Relaxed structures from a DFT study of these cases:
- an N vacancy with added H near the interface of Al2O3 on GaN(0001)
- an N vacancy near the interface of Al2O3 on GaN(0001)

They can include metastable forms and reference structures, such as a clean host or a free molecule. Learned potentials proposed many of the starting structures, and made any amorphous part.

A periodic cell (Al52Ga75H5N74O79, charge -4), relaxed in r2SCAN:
285
Lattice="11.4785 0 0 -0.4415 11.47 0 -0.3313 -0.3754 23.6772" pbc="T T T"
N 7.891 5.504 0.016
N 8.769 2.468 0.107
N 2.552 4.012 0.06
N 10.98 4.799 0.116
N 4.789 6.26 0.119
N 6.983 8.563 0.135
N 3.935 9.399 0.148
N 6.567 0.187 0.224
N 0.357 1.702 0.196
N 1.715 7.074 0.182
N 10.061 7.842 0.251
N 9.182 10.897 0.279
Ga 5.181 1.494 0.684
Ga 2.178 2.211 0.727
Ga 7.38 3.749 0.688
Ga 2.561 10.639 0.746
Ga 10.504 3.027 0.797
Ga 4.333 4.478 0.752
Ga 1.259 5.267 0.803
Ga 9.607 6.02 0.816
Ga 6.579 6.756 0.775
Ga 3.518 7.587 0.758
Ga 0.371 8.374 0.789
Ga 5.689 9.84 0.834
Ga 10.996 11.347 0.817
Ga 8.325 0.742 0.866
Ga 8.712 9.085 0.896
N 3.534 7.592 2.64
N 5.197 1.451 2.662
N 2.13 2.216 2.686
N 10.522 2.995 2.737
N 7.41 3.739 2.674
N 4.325 4.496 2.699
N 1.267 5.272 2.705
N 6.566 6.79 2.72
N 0.369 8.375 2.669
N 2.553 10.63 2.698
N 8.305 0.705 2.784
N 9.641 6.028 2.752
N 8.742 9.095 2.806
N 5.673 9.871 2.756
N 10.97 11.385 2.752
Ga 5.647 3.226 3.347
Ga 6.519 0.192 3.383
Ga 3.436 0.936 3.36
Ga 0.368 1.706 3.381
Ga 8.748 2.501 3.391
Ga 2.552 4.011 3.393
Ga 11.003 4.791 3.422
Ga 7.872 5.511 3.378
Ga 4.779 6.288 3.358
Ga 10.124 7.816 3.419
Ga 6.973 8.574 3.414
Ga 3.882 9.347 3.373
Ga 0.808 10.08 3.412
Ga 9.193 10.884 3.413
Ga 1.769 7.082 3.476
H 0.563 6.99 4.644
N 6.507 0.171 5.331
N 3.397 0.916 5.318
N 0.343 1.657 5.337
N 8.736 2.47 5.344
N 5.63 3.206 5.305
N 2.5 4.03 5.348
N 7.847 5.5 5.327
N 4.809 6.259 5.301
N 3.844 9.323 5.317
N 10.961 4.747 5.368
N 9.931 7.826 5.362
N 6.926 8.593 5.354
N 0.762 9.973 5.365
N 9.167 10.883 5.361
Ga 3.207 7.413 5.781
Ga 4.291 4.506 5.923
Ga 8.276 0.683 5.975
Ga 5.164 1.43 5.953
Ga 2.09 2.23 5.975
Ga 10.523 2.971 5.985
Ga 7.391 3.732 5.962
Ga 9.612 6.017 5.972
Ga 6.521 6.791 5.955
Ga 0.316 8.075 6.046
Ga 8.691 9.102 5.995
Ga 5.58 9.846 5.964
Ga 2.514 10.567 5.966
Ga -0.521 11.32 5.993
Ga 1.225 5.543 6.085
N 8.264 0.662 7.94
N 5.155 1.443 7.913
N 7.389 3.731 7.928
N 4.299 4.5 7.888
N 9.582 6.011 7.946
N 6.521 6.811 7.913
N 3.397 7.563 7.893
N 5.602 9.88 7.927
N 2.506 10.613 7.933
N -0.101 -0.104 7.959
N 2.082 2.184 7.951
N 10.49 2.943 7.96
N 8.724 9.092 7.957
N 1.191 5.22 8.121
N 0.293 8.321 8.05
Ga 8.716 2.443 8.549
Ga 5.608 3.226 8.518
Ga 4.726 6.31 8.468
Ga 6.942 8.614 8.527
Ga 3.829 9.325 8.519
Ga 6.481 0.195 8.572
Ga 3.402 0.908 8.573
Ga 0.327 1.663 8.615
Ga 2.557 3.961 8.56
Ga 10.879 4.735 8.609
Ga 7.818 5.525 8.564
Ga 1.656 7.051 8.58
Ga 10.024 7.781 8.614
Ga 0.762 10.078 8.624
Ga 9.171 10.874 8.588
N 4.757 6.318 10.418
N 6.447 0.256 10.547
N 8.716 2.44 10.505
N 5.609 3.239 10.471
N 2.601 3.955 10.541
N 7.785 5.525 10.547
N 6.958 8.665 10.473
N 3.83 9.364 10.491
N 9.19 10.881 10.548
N 3.382 0.908 10.552
N 0.314 1.623 10.627
N 10.839 4.733 10.607
N 1.678 7.022 10.613
N 10.029 7.742 10.584
N 0.779 10.02 10.608
Ga 1.207 5.199 10.988
Ga 10.457 2.917 11.15
Ga 7.374 3.71 11.056
Ga 4.359 4.563 11.076
Ga 6.48 6.866 11.07
Ga 3.463 7.578 11.095
Ga 8.744 9.105 11.101
Ga 5.595 9.92 11.067
Ga 8.252 0.659 11.191
Ga 5.09 1.528 11.208
Ga 2.091 2.195 11.166
Ga 0.316 8.228 11.249
Ga 2.518 10.595 11.203
Ga 9.508 6.006 11.294
Ga -0.533 11.267 11.302
H 8.275 0.602 12.728
O 7.303 3.349 12.898
O 4.803 4.82 12.925
O 1.119 4.986 12.852
O 6.556 7.382 12.85
O 3.865 7.511 12.915
O 9.043 8.968 12.948
O 5.313 9.992 12.901
O 4.64 2.043 13.03
O 1.826 2.38 13.017
O 10.409 2.974 13.118
O -0.273 10.689 13.113
O 2.549 10.825 13.107
O 8.996 6.132 13.174
O 0.198 7.841 13.194
Al 8.112 7.67 13.661
Al 5.615 3.372 13.767
Al 0.563 3.52 13.773
Al 5.276 8.377 13.809
Al 8.743 2.908 13.888
Al 4.014 6.067 13.936
Al 0.83 6.353 13.92
Al 4.143 10.873 13.972
Al 10.556 9.182 14.066
Al 1.123 11.131 14.281
Al 3.001 2.367 14.371
O 8.66 1.34 14.764
O 2.409 6.209 14.777
O -0.298 5.262 14.851
Al 9.339 5.75 14.93
O 6.955 8.619 14.87
O 5.558 0.47 14.994
O 4.139 3.665 15.007
O 4.243 9.41 15.002
O 0.436 0.787 15.146
O 5.068 6.856 15.087
O 9.642 7.641 15.129
O 3.097 0.745 15.209
O 8.965 4.027 15.19
O 0.728 9.639 15.244
O 9.448 10.25 15.229
Al 10.166 0.505 15.346
O 6.643 2.984 15.253
O 1.439 3.126 15.32
Al 7.034 1.178 15.588
O 7.517 5.943 15.681
Al 7.967 9.636 15.943
Al 6.493 7.32 16.137
Al 7.464 4.223 16.309
Al 4.51 0.853 16.496
Al 2.409 6.496 16.52
Al 0.681 1.98 16.581
Al -0.165 5.074 16.638
O 7.257 11.089 16.553
Al 4.354 3.981 16.735
Al 4.068 9.156 16.69
O 10.36 1.439 16.815
O 2.579 8.219 16.865
Al 0.982 9.132 16.896
O 9.722 5.839 16.962
O 0.748 6.483 16.968
Al 9.624 7.627 17.034
O 7.97 8.281 17.097
O 6.163 1.435 17.207
O 3.845 2.382 17.292
O 5.935 4.526 17.396
O 3.249 5.239 17.421
O 5.333 8.059 17.361
O 10.776 8.92 17.442
O 0.001 3.544 17.471
O 3.998 10.763 17.456
O 8.53 3.817 17.773
Al 9.612 2.469 17.996
Al 7.177 0.373 18.073
O 1.511 1.38 18.072
O 1.574 9.88 18.466
O 8.528 1.204 18.729
Al 9.079 5.366 18.691
Al 3.363 2.345 18.994
O 9.712 7.241 18.998
Al 5.09 7.69 19.08
Al 10.278 9.312 19.134
Al 1.549 0.004 19.192
Al 5.921 4.651 19.233
O 5.929 10.813 19.248
O 2.16 3.684 19.306
O 8.686 10.143 19.311
O -0.615 11.028 19.313
Al 0.34 3.482 19.365
O 10.749 4.979 19.381
Al 2.949 5.33 19.37
O 4.67 6.023 19.42
O 3.766 8.835 19.395
Al 4.111 10.678 19.356
O 10.597 2.207 19.485
O 1.712 6.657 19.468
O 3.416 0.622 19.564
Al 1.965 8.465 19.636
Al 9.881 0.517 19.67
O 4.844 3.274 19.672
O 7.57 5.226 19.694
Al -0.166 6.674 19.791
O 6.528 8.11 19.921
Al 7.134 9.703 19.862
O 0.143 8.505 20.053
O 1.607 -0.253 21.108
O 6.769 2.098 21.317
O 0.563 3.656 21.278
O 3.077 5.128 21.274
O 3.999 10.648 21.293
O 9.337 0.636 21.394
O 2.069 8.689 21.439
O 3.418 2.295 21.511
O 5.842 4.78 21.48
O 10.79 6.315 21.517
Al 5.275 2.94 21.579
O 8.997 3.864 21.556
O 7.267 9.773 21.623
Al 3.179 0.475 21.693
Al 7.638 5.143 21.669
O 8.037 6.935 21.697
O 4.846 7.658 21.699
O 10.034 9.275 21.68
Al 0.501 9.623 21.756
Al 8.375 2.145 21.909
Al 2.255 3.65 21.875
Al 10.635 4.525 21.937
Al 6.653 8.083 21.898
Al 4.508 5.901 21.956
Al 3.691 9.032 21.997
Al 9.646 7.533 22.119
Al 8.789 10.491 22.151
H 1.373 6.704 22.84
H 6.272 -0.213 22.881
H 0.006 1.305 22.851
N 3.114 0.528 23.638
N 5.286 2.873 23.622
N 0.484 9.743 23.665

A periodic cell (Al52Ga75H5N74O79, charge -3, net moment 1 μB), relaxed in r2SCAN:
285
Lattice="11.4785 0 0 -0.4415 11.47 0 -0.3313 -0.3754 23.6772" pbc="T T T"
N 7.87 5.5 0.016
N 8.75 2.462 0.101
N 2.538 4.004 0.059
N 10.958 4.794 0.106
N 4.761 6.26 0.139
N 6.957 8.558 0.135
N 6.545 0.173 0.225
N 0.34 1.702 0.179
N 1.688 7.07 0.197
N 10.027 7.839 0.241
N 3.908 9.377 0.166
N 9.159 10.894 0.272
Ga 5.164 1.485 0.677
Ga 2.163 2.197 0.71
Ga 7.364 3.743 0.681
Ga 2.542 10.63 0.743
Ga 10.484 3.023 0.783
Ga 4.321 4.469 0.751
Ga 1.235 5.249 0.779
Ga 9.585 6.015 0.802
Ga 6.562 6.751 0.774
Ga 3.491 7.575 0.783
Ga 0.329 8.38 0.756
Ga 5.665 9.83 0.84
Ga 10.97 11.352 0.797
Ga 8.303 0.738 0.859
Ga 8.682 9.087 0.883
N 0.316 8.383 2.645
N 5.187 1.441 2.656
N 2.122 2.203 2.669
N 10.514 2.999 2.727
N 7.406 3.737 2.667
N 4.322 4.485 2.699
N 1.248 5.263 2.703
N 9.63 6.03 2.744
N 6.543 6.785 2.723
N 3.466 7.557 2.697
N 2.536 10.614 2.7
N 10.948 11.396 2.731
N 8.285 0.703 2.78
N 8.712 9.102 2.797
N 5.635 9.85 2.769
Ga 5.652 3.211 3.34
Ga 1.671 7.079 3.303
Ga 6.503 0.178 3.381
Ga 3.433 0.924 3.353
Ga 0.361 1.712 3.368
Ga 8.742 2.498 3.384
Ga 2.562 3.982 3.378
Ga 10.981 4.782 3.413
Ga 7.862 5.506 3.373
Ga 4.769 6.268 3.372
Ga 10.074 7.827 3.385
Ga 6.952 8.566 3.414
Ga 3.849 9.326 3.398
Ga 0.78 10.109 3.398
Ga 9.178 10.893 3.404
H 1.164 7.578 4.775
N 6.505 0.138 5.328
N 3.434 0.884 5.311
N 0.353 1.712 5.323
N 8.779 2.483 5.337
N 5.682 3.185 5.298
N 2.59 3.918 5.32
N 7.897 5.508 5.323
N 4.83 6.236 5.311
N 10.014 7.84 5.338
N 3.785 9.217 5.344
N 0.746 10.144 5.346
N 11.072 4.833 5.363
N 6.946 8.579 5.353
N 9.171 10.892 5.35
Ga 4.348 4.463 5.923
Ga 11.374 -0.056 5.999
Ga 8.28 0.688 5.965
Ga 5.188 1.418 5.953
Ga 2.122 2.177 5.977
Ga 10.564 3.03 5.98
Ga 7.433 3.734 5.958
Ga 1.452 5.433 6.032
Ga 9.668 6.039 5.971
Ga 6.554 6.777 5.958
Ga 3.266 7.313 5.98
Ga 0.307 8.342 6.023
Ga 8.715 9.107 5.982
Ga 5.566 9.807 5.961
Ga 2.528 10.567 5.976
N 8.287 0.669 7.926
N 5.175 1.441 7.909
N 2.104 2.185 7.95
N 7.418 3.736 7.918
N 4.324 4.496 7.885
N 9.616 6.023 7.934
N 6.549 6.805 7.912
N 8.751 9.095 7.941
N 5.619 9.872 7.918
N 2.527 10.614 7.938
N -0.084 -0.086 7.964
N 10.521 2.959 7.951
N 3.439 7.561 7.972
N 0.324 8.331 8.006
N 1.226 5.236 8.058
Ga 8.745 2.45 8.539
Ga 5.64 3.223 8.512
Ga 4.774 6.287 8.503
Ga 6.967 8.611 8.521
Ga 3.855 9.344 8.547
Ga 6.508 0.191 8.556
Ga 3.423 0.914 8.585
Ga 0.351 1.677 8.631
Ga 2.581 3.962 8.562
Ga 10.918 4.749 8.591
Ga 7.854 5.525 8.561
Ga 1.673 7.051 8.589
Ga 10.051 7.789 8.608
Ga 0.782 10.095 8.633
Ga 9.188 10.881 8.585
N 4.786 6.309 10.44
N 6.483 0.245 10.518
N 8.74 2.445 10.492
N 5.636 3.244 10.453
N 2.615 3.96 10.539
N 7.816 5.528 10.539
N 6.984 8.661 10.465
N 3.851 9.373 10.507
N 9.214 10.884 10.543
N 3.402 0.915 10.556
N 0.344 1.633 10.644
N 10.869 4.74 10.586
N 1.693 7.027 10.604
N 10.059 7.75 10.573
N 0.799 10.025 10.608
Ga 1.227 5.205 10.997
Ga 10.475 2.926 11.144
Ga 7.397 3.714 11.054
Ga 4.381 4.549 11.084
Ga 6.512 6.864 11.074
Ga 3.486 7.58 11.089
Ga 8.768 9.109 11.099
Ga 5.627 9.92 11.062
Ga 8.276 0.665 11.179
Ga 5.141 1.516 11.181
Ga 2.123 2.203 11.204
Ga 2.537 10.608 11.218
Ga 9.535 6.012 11.287
Ga 0.336 8.236 11.26
Ga -0.514 11.275 11.306
H 8.293 0.62 12.716
O 1.107 5.011 12.849
O 7.314 3.367 12.893
O 4.778 4.782 12.942
O 6.573 7.38 12.85
O 3.878 7.512 12.907
O 9.06 8.972 12.944
O 5.347 9.996 12.893
O 4.774 1.945 12.974
O 1.836 2.43 13.057
O 10.398 2.988 13.108
O -0.259 10.703 13.116
O 2.559 10.843 13.12
O 9.014 6.135 13.164
O 0.211 7.856 13.197
Al 8.13 7.674 13.663
Al 5.605 3.318 13.751
Al 0.521 3.566 13.783
Al 5.29 8.379 13.806
Al 8.733 2.904 13.886
Al 4.02 6.069 13.925
Al 0.831 6.369 13.929
Al 4.175 10.887 13.94
Al 10.564 9.198 14.07
Al 1.127 11.148 14.302
Al 2.861 2.402 14.518
O 8.64 1.336 14.762
O -0.3 5.248 14.839
O 2.416 6.201 14.771
Al 9.333 5.742 14.924
O 6.959 8.618 14.868
O 5.522 0.468 15.024
O 4.117 3.603 15.016
O 4.248 9.416 14.981
O 5.072 6.852 15.08
O 9.641 7.632 15.124
O 0.407 0.8 15.154
O 6.636 2.98 15.247
O 8.966 4.019 15.193
O 9.438 10.247 15.232
O 3.03 0.766 15.255
O 0.717 9.65 15.251
Al 10.138 0.503 15.353
O 1.365 3.155 15.364
Al 7.011 1.178 15.596
O 7.519 5.94 15.678
Al 7.956 9.638 15.95
Al 6.492 7.318 16.133
Al 7.456 4.219 16.302
Al 4.482 0.848 16.51
Al 2.41 6.49 16.515
Al 0.625 1.966 16.616
Al -0.17 5.055 16.632
O 7.241 11.091 16.558
Al 4.348 3.965 16.74
Al 4.061 9.156 16.667
O 10.32 1.424 16.835
O 0.748 6.465 16.948
O 2.572 8.217 16.851
Al 0.975 9.13 16.899
O 9.723 5.83 16.964
Al 9.618 7.617 17.026
O 7.965 8.275 17.095
O 6.141 1.44 17.217
O 3.817 2.377 17.311
O 5.924 4.522 17.388
O 3.239 5.225 17.416
O 5.323 8.059 17.352
O 10.771 8.905 17.443
O -0.04 3.534 17.494
O 3.975 10.753 17.456
O 8.508 3.817 17.775
Al 9.581 2.465 18.015
Al 7.151 0.373 18.08
O 1.476 1.376 18.09
O 1.561 9.872 18.472
O 8.498 1.201 18.747
Al 9.064 5.362 18.692
Al 3.351 2.342 19.016
O 9.697 7.234 19.003
Al 5.071 7.683 19.067
Al 10.257 9.299 19.131
Al 1.526 -0.007 19.199
Al 5.905 4.649 19.223
O 5.904 10.804 19.249
O 2.14 3.679 19.318
O 8.665 10.133 19.311
O -0.636 11.014 19.316
Al 0.318 3.469 19.376
O 10.724 4.968 19.409
Al 2.932 5.325 19.369
O 4.652 6.017 19.415
O 3.746 8.82 19.4
Al 4.088 10.662 19.354
O 10.571 2.197 19.5
O 1.69 6.649 19.463
O 3.399 0.612 19.572
Al 1.949 8.455 19.642
Al 9.859 0.505 19.67
O 4.831 3.276 19.677
O 7.55 5.221 19.696
Al -0.184 6.668 19.798
O 6.502 8.102 19.922
Al 7.111 9.694 19.858
O 0.126 8.5 20.059
O 1.586 -0.261 21.11
O 6.747 2.09 21.319
O 0.544 3.642 21.286
O 3.056 5.128 21.28
O 3.978 10.631 21.3
O 9.316 0.628 21.395
O 2.047 8.675 21.448
O 3.399 2.288 21.506
O 5.818 4.779 21.496
O 10.775 6.317 21.526
Al 5.258 2.939 21.577
O 8.972 3.859 21.556
O 7.242 9.764 21.621
Al 3.164 0.463 21.684
Al 7.613 5.137 21.662
O 8.01 6.928 21.695
O 4.823 7.648 21.711
O 10.011 9.27 21.679
Al 0.478 9.614 21.745
Al 8.356 2.137 21.901
Al 2.238 3.645 21.868
Al 10.612 4.522 21.92
Al 6.627 8.076 21.892
Al 4.485 5.897 21.969
Al 3.668 9.017 22.006
Al 9.618 7.53 22.106
Al 8.763 10.484 22.143
H -0.013 1.309 22.835
H 6.25 -0.236 22.882
H 1.365 6.705 22.854
N 3.098 0.515 23.633
N 5.267 2.867 23.622
N 0.462 9.742 23.66

A periodic cell (Al52Ga75H5N74O79), relaxed in r2SCAN:
285
Lattice="11.4785 0 0 -0.4415 11.47 0 -0.3313 -0.3754 23.6772" pbc="T T T"
N 7.882 5.496 0.029
N 0.808 10.093 0.035
N 8.759 2.463 0.111
N 2.537 4.012 0.082
N 10.972 4.788 0.124
N 4.787 6.254 0.117
N 6.984 8.56 0.141
N 3.934 9.403 0.145
N 6.56 0.191 0.226
N 0.352 1.689 0.206
N 1.71 7.071 0.231
N 10.063 7.833 0.288
N 9.174 10.893 0.287
Ga 5.171 1.491 0.676
Ga 2.17 2.205 0.72
Ga 7.368 3.739 0.673
Ga 4.326 4.476 0.741
Ga 3.544 7.595 0.709
Ga 2.559 10.635 0.738
Ga 10.491 3.012 0.779
Ga 1.24 5.25 0.793
Ga 9.592 6.003 0.804
Ga 6.579 6.753 0.753
Ga 0.357 8.363 0.816
Ga 5.695 9.844 0.807
Ga 10.984 11.337 0.814
Ga 8.32 0.739 0.854
Ga 8.703 9.086 0.886
N 3.553 7.603 2.616
N 5.187 1.448 2.666
N 2.116 2.227 2.692
N 10.52 2.978 2.729
N 7.399 3.727 2.674
N 4.307 4.502 2.707
N 6.563 6.791 2.713
N 5.684 9.875 2.744
N 2.546 10.626 2.707
N 8.308 0.697 2.779
N 1.245 5.302 2.753
N 9.625 6.01 2.75
N 0.381 8.313 2.766
N 8.749 9.088 2.806
N 10.977 11.36 2.758
Ga 1.798 7.091 3.198
Ga 5.637 3.223 3.334
Ga 4.796 6.283 3.319
Ga 3.905 9.381 3.334
Ga 6.523 0.201 3.365
Ga 3.43 0.946 3.351
Ga 0.361 1.692 3.376
Ga 8.737 2.49 3.378
Ga 2.547 4.006 3.396
Ga 10.952 4.757 3.411
Ga 7.852 5.494 3.357
Ga 10.072 7.789 3.405
Ga 6.976 8.574 3.397
Ga 0.811 10.086 3.436
Ga 9.192 10.881 3.407
H 2.36 7.327 4.73
N 6.513 0.198 5.314
N 3.385 0.95 5.31
N 0.338 1.651 5.332
N 8.717 2.459 5.331
N 5.602 3.229 5.295
N 7.817 5.495 5.308
N 4.777 6.287 5.282
N 10 7.778 5.343
N 6.954 8.59 5.341
N 3.892 9.405 5.295
N 2.458 4.092 5.352
N 10.882 4.705 5.35
N 0.783 9.957 5.377
N 9.182 10.869 5.353
Ga 5.159 1.447 5.949
Ga 4.268 4.513 5.929
Ga 6.539 6.793 5.949
Ga 3.553 7.621 5.909
Ga 8.286 0.675 5.968
Ga 2.069 2.252 5.981
Ga 10.492 2.929 5.992
Ga 7.376 3.721 5.955
Ga 9.568 5.992 5.973
Ga 8.735 9.084 5.982
Ga 5.65 9.894 5.958
Ga 2.513 10.617 5.975
Ga -0.514 11.314 6.002
Ga 1.073 5.459 6.072
Ga 0.326 8.059 6.067
N 3.379 7.563 7.84
N 8.272 0.655 7.921
N 5.153 1.444 7.895
N 2.075 2.195 7.941
N 7.389 3.727 7.906
N 4.286 4.506 7.872
N 9.575 6.006 7.929
N 6.513 6.809 7.892
N 8.739 9.08 7.932
N 5.608 9.875 7.904
N 2.508 10.622 7.923
N -0.091 -0.109 7.955
N 10.491 2.934 7.953
N 0.302 8.309 8.019
N 1.176 5.23 8.053
Ga 5.608 3.228 8.507
Ga 4.738 6.293 8.479
Ga 6.954 8.611 8.519
Ga 3.835 9.359 8.53
Ga 6.488 0.199 8.56
Ga 3.4 0.925 8.581
Ga 0.328 1.658 8.632
Ga 8.712 2.437 8.55
Ga 2.545 3.968 8.557
Ga 10.862 4.727 8.613
Ga 7.812 5.517 8.566
Ga 1.635 7.04 8.595
Ga 10.025 7.773 8.616
Ga 0.766 10.074 8.626
Ga 9.176 10.868 8.585
N 5.61 3.249 10.434
N 4.753 6.322 10.401
N 6.461 0.246 10.507
N 3.38 0.918 10.539
N 8.717 2.442 10.489
N 2.587 3.964 10.521
N 7.786 5.527 10.528
N 6.965 8.662 10.45
N 3.831 9.363 10.47
N 9.196 10.88 10.533
N 0.326 1.628 10.632
N 10.843 4.734 10.585
N 1.682 7.024 10.58
N 10.038 7.741 10.566
N 0.783 10.016 10.592
Ga 1.203 5.205 11.003
Ga 7.371 3.711 11.054
Ga 4.357 4.555 11.071
Ga 6.484 6.866 11.072
Ga 3.466 7.583 11.098
Ga 8.749 9.106 11.104
Ga 5.608 9.918 11.059
Ga 8.255 0.659 11.185
Ga 5.121 1.52 11.176
Ga 2.105 2.204 11.207
Ga 10.454 2.915 11.154
Ga 2.52 10.606 11.208
Ga 9.506 6.01 11.293
Ga 0.317 8.232 11.257
Ga -0.53 11.265 11.305
H 8.277 0.596 12.718
O 1.099 5.024 12.841
O 6.565 7.387 12.836
O 7.307 3.367 12.88
O 4.772 4.79 12.91
O 3.868 7.506 12.896
O 9.054 8.966 12.934
O 5.313 9.994 12.875
O 4.763 1.953 12.954
O 1.823 2.443 13.047
O 10.386 2.996 13.093
O 9.01 6.13 13.149
O -0.266 10.708 13.101
O 2.546 10.837 13.092
O 0.211 7.854 13.17
Al 5.598 3.321 13.745
Al 8.122 7.672 13.667
Al 0.506 3.585 13.792
Al 5.28 8.383 13.809
Al 8.72 2.907 13.891
Al 4.018 6.062 13.925
Al 0.831 6.378 13.936
Al 4.153 10.898 13.942
Al 10.557 9.199 14.074
Al 1.122 11.143 14.299
Al 2.852 2.406 14.514
O 8.648 1.335 14.753
O -0.297 5.239 14.83
O 2.416 6.203 14.768
Al 9.333 5.741 14.922
O 6.954 8.622 14.859
O 5.534 0.471 15.008
O 4.113 3.624 14.992
O 4.24 9.423 14.977
O 5.071 6.857 15.069
O 9.645 7.629 15.109
O 0.413 0.791 15.168
O 3.047 0.752 15.217
O 6.639 2.984 15.232
O 8.97 4.02 15.191
O 0.713 9.635 15.235
O 9.438 10.246 15.224
Al 10.141 0.503 15.365
O 1.362 3.151 15.36
Al 7.02 1.178 15.59
O 7.522 5.945 15.659
Al 7.954 9.642 15.946
Al 6.493 7.319 16.131
Al 7.458 4.224 16.296
Al 4.498 0.847 16.496
Al 2.415 6.497 16.515
Al 0.625 1.975 16.627
Al -0.164 5.063 16.631
O 7.251 11.098 16.559
Al 4.349 3.976 16.723
Al 4.065 9.162 16.666
O 10.325 1.434 16.843
O 0.746 6.484 16.925
O 2.58 8.222 16.856
Al 0.979 9.122 16.892
O 9.726 5.831 16.962
Al 9.621 7.618 17.024
O 7.967 8.276 17.088
O 6.145 1.445 17.208
O 3.816 2.38 17.271
O 5.924 4.533 17.378
O 3.241 5.229 17.421
O 5.322 8.059 17.355
O 10.773 8.909 17.437
O -0.025 3.55 17.505
O 3.976 10.761 17.459
O 8.505 3.821 17.776
Al 9.569 2.464 18.025
Al 7.15 0.379 18.079
O 1.508 1.399 18.108
O 1.562 9.87 18.477
Al 9.067 5.365 18.694
O 8.497 1.197 18.762
Al 3.303 2.331 18.958
O 9.704 7.231 19.005
Al 5.078 7.687 19.072
Al 10.274 9.31 19.119
Al 1.535 -0.007 19.207
Al 5.901 4.639 19.21
O 5.91 10.805 19.25
O 2.135 3.684 19.336
O -0.624 11.026 19.316
Al 0.314 3.473 19.382
O 10.715 4.966 19.446
Al 2.929 5.326 19.369
O 4.654 6.02 19.442
O 3.754 8.827 19.436
O 8.686 10.131 19.35
Al 4.094 10.674 19.355
O 10.569 2.201 19.506
O 1.684 6.652 19.464
O 3.391 0.62 19.592
Al 1.947 8.457 19.646
Al 9.866 0.507 19.679
O 4.812 3.269 19.667
O 7.547 5.216 19.703
Al -0.186 6.672 19.81
O 6.513 8.103 19.932
Al 7.119 9.699 19.863
O 0.121 8.51 20.078
O 1.585 -0.265 21.142
O 6.744 2.081 21.345
O 0.548 3.625 21.31
O 3.05 5.135 21.294
O 3.99 10.653 21.311
O 9.334 0.633 21.415
O 5.828 4.761 21.505
O 2.05 8.668 21.465
O 3.413 2.294 21.557
Al 5.251 2.934 21.552
O 8.978 3.857 21.578
Al 7.621 5.132 21.643
O 10.798 6.32 21.556
O 7.251 9.768 21.634
Al 3.168 0.472 21.682
O 8.035 6.923 21.722
O 4.844 7.652 21.729
O 10.035 9.267 21.74
Al 0.484 9.603 21.761
Al 8.361 2.134 21.9
Al 2.244 3.647 21.87
Al 10.621 4.52 21.916
Al 4.502 5.895 21.932
Al 6.648 8.076 21.882
Al 3.684 9.028 21.972
Al 9.642 7.528 22.138
Al 8.775 10.483 22.146
H 6.264 -0.202 22.882
H 0.002 1.287 22.862
H 1.338 6.708 22.888
N 5.273 2.869 23.647
N 3.1 0.524 23.658
